La2Sc4Ge3O2(101) (I4/mmm), film thickness 12.6 Å
functional: r2SCAN meta-GGA
DOS within ~0.2 eV of EF: 0.622 states/eV per atom

Mg4La2AuAg(110) (Amm2), film thickness 8.0 Å
functional: WC
DOS within ~0.2 eV of EF: 0.846 states/eV per atom

Mo2Cr (P-3m1)
functional: r2SCAN meta-GGA
DOS within ~0.2 eV of EF: 0.651 states/eV per atom
Fermi velocity averaged over the Fermi surface: 6.304 10⁵ m/s

Ru3Ir2NiAl2(110) (P4/mmm), film thickness 5.8 Å
functional: HSE06 hybrid DFT
DOS within ~0.2 eV of EF: 0.645 states/eV per atom

SrRhGa3(100) (I4mm), film thickness 10.8 Å
functional: HSEsol
DOS within ~0.2 eV of EF: 0.411 states/eV per atom

TiNb3C2P2 (P3m1), (11-20) surface, 4.9 Å film
functional: HSE06 hybrid DFT
DOS within ~0.2 eV of EF: 0.329 states/eV per atom

Ti3CN2 (P4/nmm), (100) surface, 4.5 Å film
functional: HSE06 hybrid DFT
DOS within ~0.2 eV of EF: 0.287 states/eV per atom

TiRhCoZn(110) (F-43m), film thickness 10.4 Å
functional: HSE06 hybrid DFT
DOS within ~0.2 eV of EF: 0.357 states/eV per atom

Ir3Pt(11-20) (R-3m), film thickness 5.5 Å
functional: HSE06 hybrid DFT
DOS within ~0.2 eV of EF: 1.006 states/eV per atom

PtPdCu2(110) (Fm-3m), film thickness 8.4 Å
functional: HSE06 hybrid DFT
remark: doubtful
DOS within ~0.2 eV of EF: 0.581 states/eV per atom

MoCoGa(100) (I4mm), film thickness 11.0 Å
functional: vdW-DF2
DOS within ~0.2 eV of EF: 0.912 states/eV per atom
spin polarization near EF: -9.17 %
maximum spin magnetic moment on a single atom: 1.003 μ_B

Ag4Al3(11-20) (R3m), film thickness 5.8 Å
functional: SCAN+rVV10
remark: doubtful
DOS within ~0.2 eV of EF: 0.259 states/eV per atom